| compound | functional | remark | E$_{ads}$ (negative if bound) [eV] | formation energy ΔE$_{f}$ with respect to gaseous NH$_{3}$ and H$_{2}$ [eV] |
|---|---|---|---|---|
| N2 adsorbed on Mo(321) | optB88-vdW//rev-vdW-DF2 | the same calculation in rev-vdW-DF2 missed its lab check | -1.79 | -0.25 |